Calculated properties

We ran DFT (r2SCAN) on AgGaO2 (Pna21) (at 300 K) and found that its lattice contribution to the thermal conductivity along a within one grain of size 100 nm is 0.71 W/mK, its intragranular κ_lat along the b axis (grain size 100 nm) is 0.98 W/mK and its lattice contribution to the thermal conductivity along c within one grain of size 100 nm is 0.83 W/mK.

We ran DFT (r2SCAN) on BaCu2CoSe4 (Ama2) and found that its rms vibrational amplitude of barium along a single axis at T = 0 K is 0.043 Å, its rms vibrational amplitude of copper along a single axis at T = 0 K is 0.050 Å, its rms vibrational amplitude of cobalt along a single axis at T = 0 K is 0.046 Å and its rms vibrational amplitude of selenium along a single axis at T = 0 K is 0.046 Å.